Calculated properties

Formula	Space group	System	experimental value	Theory	Remark	E_surf [J/m²]
KCuO2H2	P2_1/c, monoclinic	(102) surface plane	-	r2SCAN+rVV10	perhaps lowered by a distortion	0.32
Zr2Hf	Cm, monoclinic	(31-3) surface plane	-	r²SCAN	-	1.92
ordered Mg0.75Zn0.25O	Pm-3m, cubic	(210) surface plane	-	r²SCAN	-	1.68
B2 MgLa	Pm-3m, cubic	(210) surface plane	-	GGA-PBE	-	0.86
CuRh2Ti	P4/mmm, tetragonal	(110) surface plane	-	r²SCAN	-	2.35
InAuCl6	C2, monoclinic	(001) surface plane	-	r2SCAN+rVV10	-	0.09
HfSi2	Cmmm	(041) surface	-	r²SCAN	-	1.52
perovskite NiCaH3	-	(221) surface plane, non-spin-polarized	-	r2SCAN+rVV10	-	1.31
Cu8Rb3S6	C2/m, monoclinic	(201) surface plane	-	GGA-PBE	-	0.23
RuFeTiSi	F-43m, cubic	(111) surface plane, non-spin-polarized	-	r²SCAN	may be polar	3.29
ZnYAsO	R-3m, rhombohedral	(10-14) surface plane	-	r²SCAN	-	0.53
Ru2SrGe2	I4/mmm, tetragonal	(001) surface plane	-	GGA-PBE	-	0.91
CaIrSi3	I4mm	(103) surface	-	r²SCAN	-	1.34
Th3Sn	Pm-3n	(111) surface	-	GGA-PBE	-	0.88
Mn5Si3-type Y5Si3	-	(0001) surface plane	-	GGA-PBE	-	1.15
PbNi2Sc2	Cmmm, orthorhombic	(010) surface plane, non-spin-polarized	-	r²SCAN	-	1.18
YbGeTe2	Fd-3m	(210) surface	-	r2SCAN+rVV10	perhaps lowered by a distortion	0.68
Mo6HgS8 Chevrel phase	-	(3-1-21) surface plane	-	r²SCAN	-	0.58
La2MgIr	Fm-3m	(311) surface, another cut	-	GGA-PBE	perhaps lowered by a distortion	0.54
Ni12BaB6	R-3m, rhombohedral	(11-20) surface plane, non-spin-polarized	-	r²SCAN	-	2.10
Pt2CsGe2	I4/mmm, tetragonal	(001) surface plane, different surface termination	-	GGA-PBE	-	0.38
La2CsH2S2	R-3m, rhombohedral	(01-15) surface plane	-	r²SCAN	-	0.40
alpha-Ti	-	(0001) surface plane	Ti (P63/mmc): mean surface energy 1.7 J/m²	r²SCAN	-	2.20
AlHfB4	P6/mmm, hexagonal	(0001) surface plane	-	r²SCAN	-	1.41